Calculated properties

With GGA-PBEsol, we obtain for a P dopant on an O site (P(O)) (4-fold site) in M-type lutetium tantalate (dopant: P, 6.25%) a total spin moment per cell of 1 μ_B and a largest on-site spin moment of 0.407 μ_B.
Calculations on a Cd dopant on an Al site (Cd(Al)) (site 1 of 4) in Al2BP3 [Cm, No. 8] (1-in-24 replacement) with HSE yield a calculated widest DOS gap near the Fermi level E_F of 1.320 eV and a calculated HOMO-LUMO gap of 0.000 eV.
With PET-OMat-S (machine-learned potential), we obtain for CrV3 [P4/mmm, No. 123] a bulk modulus B_0 of 185 GPa.
With PBEsol+DMFT, we obtain for Rh3Mn2La2B4 [Fmmm, No. 69] a maximum long-time d-shell magnetic moment in the paramagnetic phase of 1.772 μ_B and a maximum instantaneous local moment of a d shell of 2.456 μ_B.
With HISS, we obtain for Mg2CaP2O8 [P-3, No. 147] (remark: doubtful) a hole effective mass (harmonic mean over directions) of 3.992 mₑ.
With GGA-PBEsol, we obtain for Zr3AlN [Cmcm] an E_form of -1.1 eV atom⁻¹.
With r²SCAN, we obtain for a neutral Si vacancy defect (v(Si)) (site 5 of 5) in GeSi5 [P2, No. 3] (cell size N_atoms = 48) a mean radial displacement of the defect's first coordination shell (positive outward) of -0.255 Å and a greatest distance moved by any host atom of 0.383 Å.
With SOGGA, we obtain for Mo substituting for Nb (site 1 of 3) in Nb3WSi2C6 [P3m1] (1 in 9) (remark: doubtful: the average over energy may be far from the value at the Fermi level itself, and can even change the other way) an electronic DOS in a window of about ±0.4 eV centered on the Fermi energy of 0.467 states/eV per atom.
Calculations on a neutral Hf self-interstitial (Hf(i)) in Re3HfS4Te4 [R3m, No. 160] (cell size N_atoms = 24) with GGA-PBEsol yield an electronic DOS in a window of about ±0.4 eV centered on the Fermi energy of 0.388 states/eV per atom.
Calculations on Sn3CdTe4 [P4/mmm, No. 123] with GGA-PBEsol yield an electronic DOS in a window of about ±0.2 eV centered on the Fermi energy of 0.188 states/eV per atom, a G_Hill of 23.36 GPa, an E_VRH of 60.44 GPa, a C11 of 77.20 GPa, a C12 of 51.03 GPa and a C13 of 18.08 GPa.
Calculations on a CuNiCo4(11-20) slab [P3m1, No. 156] (film 3.7 angstroms in thickness) with HSE (remark: doubtful: the run may have ended in a false, metastable or unconverged electronic or spin state) yield an electronic DOS in a window of about ±0.2 eV centered on the Fermi energy of 0.163 states/eV per atom, a spin polarization ratio near the Fermi energy of -11.58 % and a largest on-site spin moment of 2.253 μ_B.
With optPBE-vdW, we obtain for a Si dopant on a Ga site (Si(Ga)) (8-fold site) in Ga9Ir2Y3 [C2/m, No. 12] (1-in-18 replacement) (remark: doubtful: it includes the strain energy of another functional's geometry) a ΔE_sub of 0.4 eV.
With GGA-PBEsol, we obtain for a neutral Ge vacancy defect (v(Ge)) (site 7 of 10) in SnGe5 [P3m1, No. 156] (supercell of 48 atoms, under tin-rich conditions) an energy of formation of 2.3 eV.
Calculations on a neutral Si vacancy defect (v(Si)) in PtZrSi [P63mc, No. 186] (36-atom cell, chemical potentials of the pure elements) with GGA-PBEsol yield an energy of formation of 3.2 eV.
With r²SCAN, we obtain for Cd2BeTe3 [Cmc21, No. 36] an average electron effective mass of 0.14 mₑ.
Calculations on La2Al4Sn3Si [Amm2] with mBEEF yield a calculated E_g of 0.0 eV.
With r²SCAN, we obtain for the (110) surface of Y2CuGa [P4/mmm] (4.9 Å film) a mean nearest-neighbor separation of 2.793 Å, a geometric slab thickness excluding atomic radii of 2.577 Å and a shortest interatomic distance of 2.728 Å.
Calculations on Cd2Mg2Te3S [Cm, No. 8] with GLLB-SC yield a hole effective mass (harmonic mean over directions) of 0.423 mₑ.
With r²SCAN, we obtain for a Cr dopant on a Si site (Cr(Si)) in tribarium silicate [I4/mcm, No. 140] (1-in-4 replacement) a lattice parameter a of 7.297 Å, a lattice parameter c of 11.38 Å, a ⟨d⟩ from the doped site to its 4 NNs of 1.761 Å and a ΔV_atom/V_atom of 0.941 %.
Calculations on a S dopant on an O site (S(O)) in MgBa3O [Pm-3m, No. 221] (1-in-8 replacement) with LDA yield an electronic DOS in a window of about ±0.4 eV centered on the Fermi energy of 0.995 states/eV per atom.
With GGA-PBEsol, we obtain for the (100) surface of Mn3Si [Pmmn] (8.2 Å film) (remark: doubtful) a mean nearest-neighbor separation of 2.396 Å, a geometric slab thickness excluding atomic radii of 6.442 Å and a shortest interatomic distance of 2.347 Å.
Calculations on Nb10Ta5ScC8 [Pm, No. 6] (short dopant–dopant distance) with r²SCAN (remark: doubtful) yield an energy of the pair relative to the two isolated defects of 0.142 eV.
With r2SCAN+SOC, we obtain for Al4Ag2MoNb [Pmm2, No. 25] an electronic DOS in a window of about ±0.4 eV centered on the Fermi energy of 0.633 states/eV per atom.
Calculations on a neutral Sb vacancy defect (v(Sb)) (site 3 of 3) in AlGa6Sb7 [R3, No. 146] (cell size N_atoms = 28) with PBE0 yield a largest on-site spin moment of 0.059 μ_B.